* hydroxylated m-ZrO2(-111) slab with 4.5 bridge-bonded OH per nm² of surface, surface Zr atom (bonded to 6 O, and to Cl of the adsorbate; 1.7 Å below the adsorbate-free surface's top heavy atom; one of 2 alike) beside intact adsorbed Si2Cl6, adsorbed at an areal density of 0.75/nm²: HSE06 ΔSCF on r2SCAN+rVV10 geometries (remark: its lab check passed, but had no case like this; partly dissociated, with a bond stretched by over 18%; its calibration, in a metal, may not carry over; a bond of the surface opens; less sure for a transition metal in a compound) EB(Zr 3d5/2) (adsorbate-free surface E_vac = 0, calibrated to one experimental line) 186.32 eV